First-principles data

Compound, Case, Theory, Remark, Mean optical permittivity
t-phase Hf0.5Zr0.5O2 (P42/nmc) with 6.25% Y (cation-site basis) and 1.56% compensating O vacancies (O-site basis), "film constrained in plane to the (001) net of the polar phase, biaxially strained by 0%, own lowest-energy orientation, alloy modeled by one Hf15Zr15Y2O63 SQS", r²SCAN, "not checked against measurements; the tetragonal cell is distorted, and is tetragonal only on average", 4.79
polar Pca2₁ phase of Hf0.75Zr0.25O2 with 6.25 cat.% La and compensating vacancies on 1.56% of O sites, "0 GPa, Hf23Zr7La2O63 quasirandom supercell, single configuration", GGA-PBEsol, not checked against measurements, 5.19
monoclinic P21/c ZrO2 with 6.25% cation-site Nd doping and 1.56% of O sites vacant for charge compensation, "0 GPa, Zr30Nd2O63 quasirandom supercell, single configuration", r²SCAN+rVV10, not checked against measurements, 4.85
"polar orthorhombic (Pca21) Hf0.5Zr0.5O2 with La on 6.25% of the cation sites, Ge on 3.12% of the cation sites and compensating vacancies on 1.56% of the O sites", "stress-free, one quasi-random Zr15Hf14La2GeO63 cell", GGA-PBEsol, not checked against measurements, 5.24
polar Pca2₁ phase of ZrO2 with 12.5 cat.% Sc and F on 6.25% of anion sites, "0 GPa, Zr28Sc4O60F4 quasirandom supercell, single configuration", r²SCAN, not checked against measurements, 4.84
monoclinic P21/c Hf0.5Zr0.5O2 with 6.25% cation-site Ga doping and 1.56% of O sites vacant for charge compensation, "0 GPa, Hf15Zr15Ga2O63 quasirandom supercell, single configuration", DFT-LDA, not checked against measurements, 5.08
polar Pca2₁ phase of Hf0.5Zr0.5O2 with 18.8 cat.% Fe and compensating vacancies on 4.69% of O sites, "0 GPa, Hf13Zr13Fe6O61 quasirandom supercell, single configuration", r²SCAN+rVV10, not checked against measurements; an electronic state is unsure, 5.17
"polar orthorhombic (Pca21) Hf0.5Zr0.5O2 with Al on 12.5% of the cation sites, Ge on 6.25% of the cation sites and compensating vacancies on 3.12% of the O sites", "stress-free, one quasi-random Hf13Zr13Al4Ge2O62 cell", DFT-LDA, "not checked against measurements; the cell is held, and may deform if free", 5.01
m-Hf0.5Zr0.5O2 (P21/c), "0 GPa, Hf16Zr16O64 quasirandom supercell, single configuration", r²SCAN+rVV10, not checked against measurements, 4.74
monoclinic (P21/c) HfO2 with Y on 3.12% and Gd on 3.12% of cation sites and compensating vacancies on 1.56% of O sites, "0 GPa, Hf30YGdO63 quasirandom supercell, single configuration", DFT-LDA, not checked against measurements, 4.92
"tin-doped HfO2, monoclinic P21/c polymorph, 12.5% cation-site doping", "0 GPa, Hf28Sn4O64 quasirandom supercell, single configuration", DFT-LDA, not checked against measurements, 4.98
monoclinic (P21/c) HfO2 with Y on 9.38% of the cation sites and P on 9.38% of the cation sites, "stress-free, one quasi-random Hf26Y3P3O64 cell", DFT-LDA, not checked against measurements, 4.68